Computed values

With transition-state theory on rev-vdW-DF2//r2SCAN+rVV10, we obtain for the reaction O-H* + CoCp2 → O-Co(C5H5)* + CpH (CoCp2 = bis(cyclopentadienyl)cobalt) at a full inhibitor layer of (dimethylamino)trimethylsilane (bound by SiMe3(NMe2) + H* → SiC3H9* + C2H7N; 2.8 per nm²) on amorphous SiO₂ surface with an OH density of 4.1 nm⁻² (1.45 nm² periodic slab, gas held at 10 Pa) (remark: not checked against measurements; a higher saddle may lie on the way; from a constrained structure, not a true saddle; one patch of a glass that a learned potential made; the slab has a lower form; with estimated vibrations) a kB T² d ln k/dT for the reaction from the adsorbed state at 250 °C of 2.89 eV, a log10 k_fwd (k_fwd in s⁻¹, adsorbed reactant) at 250 °C of -16.7 and a log10 of the reactive sticking coefficient at 250 °C of -30.8.
With transition-state theory on HSE06-D3(BJ)//r2SCAN+rVV10, we obtain for the reaction N-H* + MoO2Cl2 → N-MoO2Cl* + HCl on AlN(0001) with 0.75 ML NH₂ + 0.25 ML NH₃ on the surface Al atoms (1.00 nm² periodic slab, gas held at 10 Pa) (remark: r2SCAN+rVV10 missed its lab check on sticking probabilities; a higher saddle may lie on the way; a lower path may exist; includes a surface proton's move; other bonds change too; the polar slab has an unscreened field; the saddle may be that of another motion) a kB T² d ln k/dT for the reaction from the adsorbed state at 250 °C of 0.81 eV and a log10 k_fwd (k_fwd in s⁻¹, adsorbed reactant) at 250 °C of 5.6.